Computed values

| crystal | system | functional | remark | result |
|---|---|---|---|---|
| reaction XeF2⁺(g) → XeF(g) + F⁺(g) | - | ωB97M-V//ωB97X-D3(BJ) | not checked against measurements | D(0 K) 7.36 eV |
| clean (111) surface of rhodium | Cl atom (bonded to Nb) of intact adsorbed NbCl5, θ = 1.01 nm⁻² | r2SCAN on r2SCAN+rVV10 geometries | at best metastable, as a reacted form is lower; a charge-transfer final state, so the main line may lie higher | q_Bader(Cl) with the core hole (hole charge included) 0.02 e; ΔN_Bader of the adsorbate (core-hole state minus ground state, overestimates charge transfer) 0.86 |